DFT results

Compound	Space group	Functional	Surface formation energy [J/m²]
ordered Ga0.5Al0.5N(01-13) surface	P3m1, No. 156	r²SCAN	2.73